Computed values

1. cubic Ba₂InRuO₆ in Fm3̄m: r2SCAN shifted to the HSE06 gap 589 nm absorption coefficient due to k-conserving transitions 0.00 per μm, ideal PCE at 0.5 μm absorber thickness (direct transitions only) 5.2 %
2. rhombohedral Sc₄RhPt₂Zn in R3̄m: r²SCAN electric field gradient Vzz at Zn -0.03 ×10²¹ V/m²
3. tetragonal SrPbMo₂O₈ in I4̄m2: r²SCAN me* 2.00 m_0
4. Ba6Sb2I3Br in C2/m: r2SCAN+rVV10 D(EF) with spin-orbit interaction 0.40 per eV per atom
5. tetragonal Mg₄Ir₃Zn in I4/mmm: r²SCAN ε″ (interband, 0.5 eV) 55, ε″ (interband, 0.75 eV) 59, ε″ (interband, 1 eV) 43, ε″ (interband, 1.25 eV) 34, ε″ (interband, 1.5 eV) 30, ε″ (interband, 2 eV) 18
6. orthorhombic Ba₁₀TiRu₄O₂₀ in Fmm2: r²SCAN O 2p PDOS per atom integrated over occupied states 5.1, DOS-weighted average of E − EF over occupied O 2p states -3.48 eV
7. rhombohedral Zr₆ON in R32: r²SCAN electric field gradient Vzz at O -0.34 ×10²¹ V/m², EFG asymmetry parameter η at the O site 0.00, magnitude of the O quadrupole coupling constant 0.210 MHz, maximum oxygen nuclear quadrupole resonance (NQR) frequency 0.063 MHz, electric field gradient Vzz at N -0.23 ×10²¹ V/m², EFG asymmetry parameter η at the N site 0.00
8. Ba3Pd2Bi3 in Cmcm: r2SCAN+rVV10 average imaginary part of the interband relative permittivity (800–2500 nm) 15
9. tetragonal HfTiRh in I4mm: r²SCAN formation enthalpy -0.62 eV per atom
10. monoclinic RbAcSnS₃ in P2₁/m: r2SCAN+rVV10 Bader partial charge averaged over Rb sites 0.83 e, Bader partial charge averaged over Ac sites 2.05 e, Bader partial charge averaged over Sn sites 0.87 e, Bader partial charge averaged over S sites -1.25 e
11. monoclinic Na₂SrI₂Br₂ in C2/m: HSE06 computed band gap 4.26 eV
12. Ba3Mg4Ag4 in Immm: r²SCAN electric field gradient Vzz at Mg -0.49 ×10²¹ V/m², EFG asymmetry parameter η at the Mg site 0.30, magnitude of the Mg quadrupole coupling constant 2.35 MHz, maximum magnesium nuclear quadrupole resonance (NQR) frequency 0.692 MHz